DFT results

DFT (r2SCAN) predicts that Ca2ScTaO6 in I4/m, no. 87 (remark: doubtful) has an effective mass of electrons of 0.89 m_e. DFT (r2SCAN) gives RbNaCdO2 in C2/m, no. 12 an effective mass of electrons of 0.31 m_e. r2SCAN+D3(BJ) gives HfZrPt2S8 in C2/m, no. 12 (remark: doubtful) an effective mass of electrons of 0.57 m_e. TASK predicts that CaPbSO6 in P312 has an effective mass of electrons of 0.62 m_e.